crystal & space group & functional & net moment [μB per atom] \\
\hline
CsZr3Bi3Te & R-3m & DFT-r2SCAN & 0.0 \\
CdSiO3 & R-3 & DFT-r2SCAN & 0.0 \\